Computed values

FeSi-type ruthenium monosilicide in P2_13, No. 198 was studied in GAM, where its lowest optical phonon at the zone centre (negative if imaginary) equals 182.4 cm⁻¹.
Zr4Al5B3 in P-6m2, No. 187 was studied in PET-OMAD-S (machine-learned potential), where its volume equals 14.9 Å³/atom.
Ag2InO4 in I4_1/a, No. 88 was studied in DFT (PBEsol), where its bulk modulus equals 145 GPa.
Within r²SCAN+D3(BJ)-ATM+SOC, YAgCuIn in Imm2, No. 44 is found to have a density of states within about 0.4 eV of the Fermi level of 0.335 states/eV per atom.
Ag3TiAl4 in P4/mmm was studied in hybrid DFT (HSE06), where its energy of formation equals -0.13 eV/atom.
InAl3P3As in Pmm2 (+1.5% biaxial strain in the (001) plane) was studied in DFT (PBEsol), where its calculated band gap equals 1.41 eV.
Within DFT (r2SCAN), Ba3Sr3S2Se4 in C2, No. 5 is found to have a calculated smallest direct gap of 2.798 eV.
SrS2 in C2/c was studied in PBEsol+D3, where its volume equals 24.2 Å³/atom.
Within EAM (force field), FeSi-type PtAl (-1.6% isotropic strain within the (111) plane) is found to have a lowest optical phonon at the zone centre (negative if imaginary) of 46.01 cm⁻¹.
BaGe2O5 (barium digermanate) in C2/c, No. 15 was studied in hybrid DFT (HSE06), where its calculated band gap equals 4.02 eV.
ZrRuBr6 in P31m was studied in DFT (LDA), where its volume equals 26.6 Å³/atom.
L12 NbRu3 in Pm-3m, No. 221 (uniaxial strain ε = -1% along [001]) was studied in DFT (r2SCAN), where its lowest optical phonon at the zone centre (negative if imaginary) equals 134.6 cm⁻¹.
Ba2Ni3 in P-3m1, No. 164 was studied in DFT (r2SCAN), where its density of states within about 0.4 eV of the Fermi level equals 0.961 states/eV per atom.
Al4CO4 (aluminium tetraoxycarbide) in Cmc2_1, No. 36 (+2.25% uniaxial deformation along [001], cell otherwise fixed) was studied in DFT (r2SCAN), where its lowest optical phonon at the zone centre (negative if imaginary) equals 160.4 cm⁻¹.
Within PET-MAD-S 1.6 (machine-learned potential), BaZrN2 in P4/nmm, No. 129 is found to have a volume of 18.3 Å³/atom.
Within WC, Sr2MgSb2 in Cmc2_1, No. 36 is found to have a volume of 33.4 Å³/atom.
Within hybrid DFT (HSE06), BaMgSiSn2 in I-4m2, No. 119 is found to have an energy of formation of -0.26 eV/atom.
In7P2As2Sb3 in R3m was studied in PET-OMat-S (machine-learned potential), where its elastic constant C44 equals 18.16 GPa, its Poisson's ratio (Hill average) equals 0.288, its Vickers hardness (empirical estimate) equals 3.185 GPa, its longitudinal speed of sound in a polycrystal equals 3.697 km/s, its transverse speed of sound in a polycrystal equals 2.017 km/s and its elastic Debye temperature equals 211.9 K.
Within SOGGA11-X, NiAs-type magnesium selenide is found to have a calculated band gap of 5.16 eV. In experiments on MgSe (zinc blende, F-43m), the band gap is 4.05 eV (300 K).
Within LDA (VWN), Zn3Al in Cmmm, No. 65 (remark: doubtful) is found to have a density of states within about 0.2 eV of the Fermi level of 0.271 states/eV per atom.
Within WC, PtPd2Au in P4/mmm, No. 123 (lattice fixed to that of PtPd2Cu) is found to have a density of states within about 0.2 eV of the Fermi level of 1.139 states/eV per atom and a mean Fermi velocity of 3.596 10⁵ m/s.
Mg3HgO4 in P3m1, No. 156 was studied in DFT (PBEsol), where its bulk modulus equals 111 GPa.
Within DFT (PBEsol), KMnSe2 in I-4m2, No. 119 (lattice fixed to that of KMnTe2) is found to have a lowest optical phonon at the zone centre (negative if imaginary) of 40.04 cm⁻¹.
BaCaAg2Sn2 in Imm2 was studied in DFT (PBEsol), where its lowest optical phonon at the zone centre (negative if imaginary) equals 45.81 cm⁻¹.